Calculated properties

According to HSE06-D3(BJ)//r²SCAN+rVV10, the ligand transfer O* + WOF4 → O-WOF3* + F*, which hands F to a top Si atom (originally bonded to 4 O) on amorphous SiO2 at a free-OH density of 1.4 nm⁻² (1.45 nm² supercell) (remark: not checked against measurements; a higher saddle may lie on the way; one patch of a glass that a learned potential made; the site is in a strained three-membered ring; the surface is metastable, as it has a lower form) has a ΔE‡ relative to the adsorbed state of 0.86 eV, a transition-state energy relative to the separated reactants of -0.15 eV, an Ea,rev of 2.02 eV and an Ea,overall (largest rise from any state to a later one) of 0.86 eV.